* ZrNi2Ge3 in I4/mmm, (001) surface, 11.9 Å film: r²SCAN mean density of states in a window of roughly ±0.2 eV centred on EF 0.598 states/eV per atom